First-principles data

According to rev-vdW-DF2//r²SCAN+rVV10, the removal of one surface atom as SiI(g) on Si(100)-(2×1), with one H on each dimer atom, after replacing 5.1 H per nm² by I (1.18 nm² cell) (remark: not checked against measurements; an upper bound) has a removal energy (at the easiest site found, with any ligands taken from the surface) of 5.64 eV.